At the r2SCAN level, an O atom (of a hydroxyl; neighbours Ga at 1.85 Å (which has 4 O), In at 2.22 Å (5 O); H at 0.983 Å; 0.98 Å from the defect) at interstitial H (charge -1; as a hydroxyl; nearest metals Ga at 2.3 Å, In at 2.6 Å, Zn at 3.0 Å, Ga at 3.1 Å and In at 3.1 Å) in underdense amorphous InGaZnO4 of density 4.75 g/cm³ (remark: such values missed their lab check; a learned potential made the glass; metals trap two of the electrons, and in HSE06 such forms are almost never as stable as charge +1; the sign means little, as η is near 1) shows a ¹⁷O QCC (C_Q) of 6.35 MHz and an EFG asymmetry parameter η of 0.81.